{"formula": "VWMnB4", "sg": "Imm2, orthorhombic", "xc": "r²SCAN", "bulk modulus [GPa]": 278}
{"formula": "Hg3HfTe2Cl6", "sg": "P21/c", "xc": "r2SCAN+rVV10", "bulk modulus [GPa]": 22}
{"formula": "KNd3Te4", "sg": "R-3m, rhombohedral", "xc": "r2SCAN+rVV10", "bulk modulus [GPa]": 42}
{"formula": "Bi3Te2Se", "sg": "P-3m1", "xc": "r²SCAN", "bulk modulus [GPa]": 23}
{"formula": "InGa4Sb5", "sg": "Imm2, orthorhombic", "xc": "r2SCAN+rVV10", "bulk modulus [GPa]": 53}
{"formula": "UAl", "sg": "Pmma, orthorhombic", "xc": "r²SCAN", "bulk modulus [GPa]": 107}
{"formula": "Mn3Pt", "sg": "P6_3/mmc, hexagonal", "xc": "r²SCAN", "bulk modulus [GPa]": 120, "experiment": "Mn3Pt (Pm-3m): bulk modulus 111 GPa"}
{"formula": "SrBi2O6", "sg": "P-31m", "xc": "r2SCAN+rVV10", "bulk modulus [GPa]": 86}
{"formula": "MoAl12", "sg": "Im-3, cubic", "xc": "GGA-PBEsol", "bulk modulus [GPa]": 96}
{"formula": "MgZn2Se3", "sg": "Cc, monoclinic", "xc": "r2SCAN+rVV10", "bulk modulus [GPa]": 61}
{"formula": "Sc4SbTe3", "sg": "P6_3/mmc, hexagonal", "xc": "r²SCAN", "bulk modulus [GPa]": 68}
{"formula": "Ti4GaC2", "sg": "P6_3/mmc, hexagonal", "xc": "r²SCAN", "bulk modulus [GPa]": 150}
{"formula": "Pa3Au4Zn2", "sg": "C2/m, monoclinic", "xc": "r2SCAN+rVV10", "bulk modulus [GPa]": 127}
{"formula": "Mg2Sc3CrS8", "sg": "R-3m, rhombohedral", "xc": "r²SCAN", "bulk modulus [GPa]": 77}
{"formula": "TaAu3", "sg": "P4/mmm, tetragonal", "xc": "r²SCAN", "bulk modulus [GPa]": 173}
{"formula": "LiVSiO4", "sg": "Cmcm", "xc": "r2SCAN+U", "bulk modulus [GPa]": 158}
{"formula": "Y8Si11", "sg": "Imm2, orthorhombic", "xc": "r²SCAN", "bulk modulus [GPa]": 91}
{"formula": "RbNaZn3O4", "sg": "Cm, monoclinic", "xc": "r²SCAN", "bulk modulus [GPa]": 90}
{"formula": "Ta5Nb3", "sg": "P4/mmm", "xc": "r²SCAN", "bulk modulus [GPa]": 192}
{"formula": "Bi3ScS6", "sg": "R-3, rhombohedral", "xc": "r²SCAN", "bulk modulus [GPa]": 49}
{"formula": "Mg11Mn2O13", "sg": "Immm", "xc": "r2SCAN+U", "bulk modulus [GPa]": 165}
{"formula": "Er3CuAl3Si2", "sg": "P-62m, hexagonal", "xc": "r²SCAN", "bulk modulus [GPa]": 98}
{"formula": "tin disulfide", "sg": "I-42d, tetragonal", "xc": "r²SCAN", "bulk modulus [GPa]": 14, "experiment": "SnS2 (berndtite, P-3m1): bulk modulus 29 GPa (single crystal, linear P-V fit to 5 GPa, static compression)"}
{"formula": "Ti3O", "sg": "R-3c, rhombohedral", "case": "without spin polarization", "xc": "r²SCAN", "bulk modulus [GPa]": 164}